{"compound": "La2HfZrGe2", "space_group": "#12", "method": "GGA-PBEsol", "electronic density of states near the Fermi level (within about 0.4 eV) [states/eV per atom]": 1.197, "maximum zone-centre phonon frequency ω_max of the modelled cell [1/cm]": 205.6, "alloy formation enthalpy from the I4/mmm parent compounds LaZrGe and LaHfGe [meV/atom]": 0.629}